zinc-blende ZnS (space group F-43m, #216), Zn-site B / DFT-HSE06 / distance from the B atom to its nearest neighbour, S (charge +1) 1.99 Å / displacement of the B atom from the lattice site (charge +1) 0.01 Å / distance from the B atom to its nearest neighbour, S (charge 0) 1.89 Å / displacement of the B atom from the lattice site (charge 0) 0.74 Å / distance from the B atom to its nearest neighbour, S (charge -1) 1.90 Å / displacement of the B atom from the lattice site (charge -1) 1.14 Å